Simulation summary

| compound | symmetry | system | theory | remark | result | experimental value |
|---|---|---|---|---|---|---|
| BeTe(001) with a NbB2 overlayer | - | - | r2SCAN with HSE06 band edges | this method failed a lab check: a barrier's change between two contacts on one III–V crystal; this method failed a lab check: a barrier's change between two nitrides or other such compounds on Si or Ge | electron barrier 1.82 eV; hole barrier 0.587 eV | - |
| ZrTa2B6 | P6/mmm | (11-26) surface | r2SCAN | - | work function 4.08 eV | - |
| Fm-3m Al(100) on R-3 CaSnF6(01-12) | - | - | r2SCAN+rVV10 | - | shortest distance across 1.91 Å; interface dipole 1.09 eV | - |
| V2W2Ru | I4/mmm | - | r2SCAN | - | bulk modulus 276 GPa | - |
| Fm-3m Al(110) on Im-3 IrSb3(110) | - | - | r2SCAN+rVV10 | - | shortest distance across 2.42 Å | - |
| Ho2Pt3Al9 | Cmcm, #63 | - | r2SCAN | - | density 8.24 g/cm³; energy above competing phases 41 meV/atom; states at Fermi level 0.33 per eV per atom | - |
| P-3m1 PtSe2(0001) on Fm-3m NaH(100) | - | - | r2SCAN+rVV10 | - | shortest distance across 3.02 Å; interface dipole 0.775 eV | - |
| P41212 SiO2(101) on P63/mmc BN(0001) | - | - | r2SCAN+rVV10 | - | work of separation 0.929 J/m²; shortest distance across 1.49 Å; interface dipole 2.39 eV | - |
| amorphous ZrO2/Ru interface | - | - | r2SCAN with HSE06 band edges | a learned potential made the glass; doubtful | hole barrier 3.50 eV | - |
| Fm-3m KCl(110)/C2221 Y3TaO7(100) heterojunction | - | - | r2SCAN+rVV10 with HSE06 band edges | - | valence offset (film less substrate) -0.495 eV; conduction offset (film less substrate) 1.03 eV | - |
| P-3m1 MgI2(01-11) on I-42d MgSiAs2(110) | - | - | r2SCAN+rVV10 | - | work of separation 0.325 J/m²; shortest distance across 2.65 Å; interface dipole 0.301 eV | - |
| Ia-3 Ho2O3(110) on Fm-3m ZrO2(110) | - | - | r2SCAN+rVV10 | - | work of separation 3.31 J/m²; shortest distance across 2.09 Å; interface dipole -0.786 eV | - |
| F-43m SiGe(110)/F-43m CdTe(110) heterojunction | - | - | r2SCAN+rVV10 with HSE06 band edges | - | valence offset (film less substrate) 1.25 eV; conduction offset (film less substrate) 0.968 eV | - |
| F-43m ZnS(100) on Cm AlGa3N4(010) [wurtzite (11-20)] | - | - | r2SCAN+rVV10 | - | work of separation 1.67 J/m²; shortest distance across 1.92 Å; interface dipole -0.605 eV | - |
| P63mc ZnO(10-10)/Pca21 HfO2(100) heterojunction, lattice match 2 | - | - | r2SCAN+rVV10 with HSE06 band edges | - | valence offset (film less substrate) 1.05 eV; conduction offset (film less substrate) -2.47 eV | the interface of HfO2 with ZnO: conduction band offset = 2.29 eV (HfO2's edge is the higher) |
| Fm-3m KF(100)/Pnma SrCO3(101) heterojunction | - | - | r2SCAN+rVV10 with HSE06 band edges | - | valence offset (film less substrate) -1.67 eV; conduction offset (film less substrate) 0.330 eV | - |